DFT results

C (space group Fd-3m), vacancy of C next to a vacancy of C, charge 0, spin 1, about C2 symmetry, nucleus: C with 4 C at 1.53 to 1.55 Å, 2.43 Å from the atom with the most spin, mean of 6 alike
functional: HSE06
remark: the ground state is unsure; may be spin-contaminated
isotropic ¹³C hyperfine coupling constant: 14.4 MHz
b(¹³C) (where A∥ = a + 2b): 2.17 MHz
Voronoi spin population of the atom: 0.033 electrons
site-projected net spin of s character (PAW sphere): 0.004 electrons
net p-electron spin within the atom's projector augmented-wave sphere: 0.021 electrons

wurtzite-type AlN with zinc substituted on 12.5% and tungsten on 4.17% of the cation sites, cell and ions relaxed to zero stress, single Al40Zn6W2N48 SQS cell
functional: HSE06
static dielectric constant perpendicular to c at fixed strain: 8.83
ε∥(0) for E ∥ c at fixed strain: 11.01

InP (space group F-43m), coherent twin boundary with (111) as the twin plane, rotation-type twin, compressed by 3% perpendicular to the fault plane, constant-stress enthalpy including the work term, boundary-to-boundary separation 36 Å
functional: r²SCAN
remark: not checked against measurements; a shift away from the gap comes only from the repetition
calculated bandgap narrowing: -0.018 eV
valence band maximum relative to that of the perfect crystal: -0.006 eV
ΔEc relative to the perfect crystal (positive = higher in energy): 0.012 eV

third intermediate in the aqueous cleavage of the Ti-O bond of Ti(OH)3-OSi(OH)3 (a cluster model of a silicate of Ti) by HF2⁻, 3 further explicit waters, etchant at 1 mol/L, a path on which the metal first binds the new group; at this point: with the bond whole and a new group other than water on the metal
functional: B3LYP-D4/C-PCM
distance between the central Ti and the leaving O: 2.665 Å

Ru(0001) surface with a 1/4 ML p(2×2) oxygen adlayer in hcp hollow sites, surface Ru atom (bonded to O and 9 Ru, and to C and S of the adsorbate; 1.1 Å below the adsorbate-free surface's top heavy atom) beside intact adsorbed COS, surface coverage 0.99 nm⁻²
functional: r2SCAN ΔSCF on r2SCAN+rVV10 geometries
remark: its lab check passed, but had no case like this; partly dissociated, with a bond stretched by over 18%; at best metastable, as a reacted form is lower
ruthenium 3d5/2 electron binding energy below the Fermi level after calibration against a single experimental peak: 280.20 eV
Ru 3d5/2 binding energy shift relative to the substrate peak: 0.20 eV
initial-state contribution to the Ru 3d5/2 core-level shift relative to the substrate peak: 0.18 eV
relaxation contribution to the Ru 3d5/2 chemical shift with respect to the substrate peak: 0.02 eV

α-Ti, tungsten–vacancy pair moving on the titanium sublattice, path: the lowest for long-range travel within one plane
functional: r²SCAN
remark: a rival form or path lies close; the same calculation in PBEsol missed its lab check
lowest principal component of the activation elastic dipole tensor, transition state minus the orientation average of the ground state (positive if the crystal expands): -5.5 eV
ΔP2 (ΔP1 ≤ ΔP2 ≤ ΔP3), principal values of the saddle-point elastic dipole minus the orientation-averaged ground-state dipole, positive = expansive: -4.3 eV
highest principal value of the activation elastic dipole tensor (saddle point minus orientation-averaged ground state, positive for expansion): 5.3 eV

aqueous-phase deprotonation reaction [Ga(CH3N5)(OH)(H2O)4]²⁺ → [Ga(CH3N5)(OH)2(H2O)3]⁺ + H⁺, ligand, in any protonation state: 5-aminotetrazolate
functional: r2SCAN-D4/SMD//B3LYP-D4 with 12 explicit outer waters
remark: the same calculation in ωB97M-V/SMD missed its lab check; the method's mean absolute error on like measurements is 2.6 log units
dissociation constant (pKa, 25 °C): 3.8

hydroxylated monoclinic ZrO2(-111), with 4.5 bridging OH per nm², reaction O-H* + SiH2(NEt2)2 → O-SiH2(NEt2)* + HNEt2 (first ligand exchange), 1.33 nm² cell
functional: rev-vdW-DF2//r2SCAN+rVV10
remark: not checked against measurements
reactant adsorption energy (negative if bound): -1.47 eV
E(separated products) − E(separated reactants): -0.37 eV
ΔE_rxn from the separated reactants to the separated products, at the most favourable site found: -1.21 eV

a free-standing (10-10) film of 12 cation layers cut from α (corundum, R-3c) Al2O3, indexed on a 4.8 × 4.8 × 13.0 Å cell, with 6 H2O taken up on each face per 62 Å² cell
functional: r2SCAN+rVV10
remark: not checked against measurements
mean d(M–O_3c) at the surface: 1.85 Å
average Bader charge of 3-fold coordinated surface O: -1.64 e
mean cation–OH bond distance for 1-fold coordinated OH at the surface: 1.87 Å
average Bader charge of surface OH bonded to 1 cation: -0.77 e
⟨dM–OH⟩ for surface μ_2-OH: 1.89 Å
average Bader charge per surface OH group with 2 cation neighbors: -0.85 e

m-HfO2, interstitial cobalt atom (Co_i), charge 0, spin 1/2, about C1 symmetry, nucleus: Co with 4 O at 1.92 to 2.16 Å and 5 Hf at 2.60 to 2.75 Å, part of the defect and with the most spin
functional: r2SCAN on HSE06 geometries
remark: not checked against measurements
CQ(⁵⁹Co): 127 MHz

amorphous InGaZnO4 generated with a cooling rate of 3 K/ps, O atom (bonded to 2 In, 1 Ga and 1 Zn; 3.90 Å from the defect) at an O vacancy (charge 0; the missing O was bonded to 2 Ga and 1 Zn; nearest metals Ga at 1.4 Å, Zn at 1.4 Å, Ga at 2.1 Å, Zn at 3.5 Å and Zn at 3.6 Å)
functional: LAK on r2SCAN geometries
remark: such values missed their lab check; a learned potential made the glass
nuclear quadrupole coupling constant C_Q of ¹⁷O: -2.32 MHz

amorphous SiO2 with 2.1 OSiMe3 and 2.1 OH per nm², with adsorbed CH4, undissociated, 0.69 molecules/nm²
functional: r2SCAN+rVV10
remark: not checked against measurements; one small patch, and a learned potential made the glass; the surface is metastable, as it has a lower form
adsorption energy (negative if bound): -0.19 eV